Calculated properties

Pt on Ir's site in amorphous Ir45Ta55 (mean over sites) was studied in DFT (r2SCAN) (remark: not checked against measurements; a learned potential made the glass; only 2 sites gave a value; sites were chosen for an easy hop of the host's atom), where its energy gained on bringing an Ir vacancy from far away to a neighbouring site equals 0.06 eV and its vacancy exchange barrier with a neighboring Ir vacancy equals 0.96 eV.
an Re atom occupying an Ir site in amorphous Ir45Ta55 (averaged over sites) was studied in DFT (r2SCAN) (remark: not checked against measurements; a learned potential made the glass; only 2 sites gave a value; sites were chosen for an easy hop of the host's atom), where its energy gained on bringing an Ir vacancy from far away to a neighbouring site equals -0.06 eV and its vacancy exchange barrier with a neighboring Ir vacancy equals 1.00 eV.